Calculated properties

r²SCAN with spin–orbit coupling gives Be1 P1 in C2/m, #12 a bandgap (r2SCAN, SOC included) of 0.35 eV. r²SCAN with spin–orbit coupling predicts that K2AgLaBr6 in P21/c has a bandgap (r2SCAN, SOC included) of 3.57 eV. r²SCAN with spin–orbit coupling predicts that LiCa2AtO6 in R-3 has a bandgap (r2SCAN, SOC included) of 2.09 eV. r²SCAN with spin–orbit coupling gives Na3AlAs2 in Ibam a bandgap (r2SCAN, SOC included) of 1.50 eV. r²SCAN with spin–orbit coupling predicts that ZnAl2(SeO3)4 in Pc has a bandgap (r2SCAN, SOC included) of 4.37 eV. r²SCAN with spin–orbit coupling gives Br4 Cu3 Li1 in I-42m, #121 a bandgap (r2SCAN, SOC included) of 1.50 eV. r²SCAN with spin–orbit coupling gives C4H10BClN2O in P-1, #2 a bandgap (r2SCAN, SOC included) of 5.59 eV. r²SCAN with spin–orbit coupling predicts that Al1 F4 Li1 in P21/c, #14 has a bandgap (r2SCAN, SOC included) of 8.80 eV. r²SCAN with spin–orbit coupling predicts that Cd1 Lu2 Se4 in Fd-3m, #227 has a bandgap (r2SCAN, SOC included) of 0.93 eV. r²SCAN with spin–orbit coupling predicts that C12H9I2N3Pb in Cc, #9 has a bandgap (r2SCAN, SOC included) of 1.74 eV. r²SCAN with spin–orbit coupling predicts that P5 Rb3 S18 Zr2 in Cc, #9 has a bandgap (r2SCAN, SOC included) of 2.22 eV. r²SCAN with spin–orbit coupling predicts that Ba3 In2 O11 Zn5 in F-43m, #216 has a bandgap (r2SCAN, SOC included) of 2.28 eV.